Ge8S2Se5Te [Pm], +1% uniaxial strain along [100] / LDA / CBM effective mass 0.25 mₑ